Computed values

Compound & Space group & System & expt. & Functional & Remark & Result \\
\hline
Sn$_3$Ge$_4$ & #12 & (100) surface plane, 14.1 Å thick hydrogen-passivated film & - & HSE06 & - & calculated lowest direct band-gap energy E$_{dir}$ 0.487 eV \\
RuNb$_2$Ta$_2$ & #139 & Ti incorporated on the Ta sublattice, on 1 of 10 sublattice sites & - & HSE06 & - & substitutional energy -0.15 eV \\
calcium chloride (CaCl$_2$) & #136 & (101) surface plane, t$_{film}$ = 3.5 Å & bulk CaCl2 (Pnnm): band gap 10.5 eV (single crystal, XPS and quantum yield) & r2SCAN+D3(BJ) & - & calculated VBM–CBM gap 5.22 eV \\
Cu$_3$Ag$_4$ & #107 & (100) surface plane, t$_{film}$ = 7.1 Å & - & HSE06 & - & work function Φ 4.19 eV \\
Sn$_2$Au$_2$Sr & #11 & (010) surface plane, t$_{film}$ = 9.2 Å & - & PBEsol & doubtful: the cells may differ in a second way, such as a distortion that only some of them made, so their differences needn't come from the stated change & work function Φ 3.92 eV \\
Ti3Pd4In2 & P-3m1 & (10-10) surface, 7.7 Å film & - & r2SCAN & - & magnetic moment 0.21 μB per atom \\
PdNb$_2$Si$_2$ & #127 & (100) surface plane, t$_{film}$ = 9.6 Å & - & r2SCAN & - & γ$_{surf}$ 2.46 J/m2 \\
SnGe2Si7 & P1 & neutral Ge vacancy (site 2 of 2), 30-atom cell & - & r2SCAN & - & mean radial shift ⟨Δr⟩ of the defect's first neighbours (negative if inward) -0.344 Å; maximum change in position of a host atom 0.551 Å \\
ZrAuIn & P-62m & (10-10) surface, 18.7 Å film & - & BEEF-vdW & - & DOS within ~0.2 eV of E$_F$ 0.755 states/eV per atom \\
red lead (Pb$_3$O$_4$) & #55 & (100) surface plane, t$_{film}$ = 6.8 Å & - & LDA & - & electron affinity (EA) 4.88 eV \\
PbIn$_2$F$_4$ & #139 & - & - & rev-vdW-DF2 & doubtful: it includes the strain energy of another functional's geometry & formation energy per atom -2.05 eV per atom \\
Sn$_2$Ag$_8$Mg & #12 & (110) surface plane, t$_{film}$ = 11.8 Å & - & r2SCAN & - & work function Φ 4.23 eV \\
CoAl$_4$NiPt$_4$ & #38 & - & - & PBEsol+DMFT & - & maximum dynamically screened moment of a d shell in the paramagnetic state 0.936 Bohr magnetons; instantaneous d-shell moment (maximum over sites) 1.601 Bohr magnetons; mass enhancement factor 2.128 \\
GaCoFeTi & #216 & neutral Fe-site vacancy, calculated in a cell of 32 atoms & - & MS-PBEl & - & DOS within ~0.4 eV of E$_F$ 0.324 states/eV per atom \\
Co$_8$Rh$_5$Ir$_3$ & #156 & - & - & PET-OMat-S (machine-learned potential) & - & arithmetic mean of the Voigt and Reuss shear moduli 123.5 GPa; Hill Young's modulus E$_H$ 308.1 GPa; c$_{11}$ 399.9 GPa; c$_{12}$ 128.8 GPa; c$_{13}$ 98.25 GPa; c$_{33}$ 385.2 GPa \\
Al$_6$WNb & #12 & (010) surface plane, t$_{film}$ = 7.7 Å & - & AM05 & doubtful: it includes the strain energy of another functional's geometry & γ$_{surf}$ 2.11 J/m2 \\